{"formula": "magnesium indium nitride Mg2InN", "sg": "R-3m, No. 166", "case": "neutral point defect V_In, vs. pure elements, 28 atoms/cell", "xc": "DFT (PBEsol)", "E_f [eV]": 0.72}
{"formula": "Ti-Ni-Al compound TiNiAl2", "sg": "P3m1, No. 156", "case": "(11-20) slab, film 8.4 angstroms in thickness", "xc": "vdW-DF-cx", "N(E) within ~0.2 eV of EF [states/eV per atom]": 0.782}
{"formula": "K2CrOF5", "sg": "C2/c, No. 15", "xc": "DFT (PBEsol)", "remark": "doubtful", "theoretical maximum bandgap in the neighbourhood of the Fermi energy [eV]": 1.703}
{"formula": "iron hafnium fluoride Fe2HfF8", "sg": "I-42m, No. 121", "case": "(110) slab, film 3.5 angstroms in thickness", "xc": "DFT (PBEsol)", "remark": "doubtful: the cell isn't fully relaxed", "IP [eV]": 6.07}